In3ZnPd4 (space group P4/mmm, #123)
functional: DFT (r2SCAN)
mean Bader basin volume (Pd): 18.1 Å³
mean Bader basin volume (Zn): 12.0 Å³
mean Bader basin volume (In): 16.0 Å³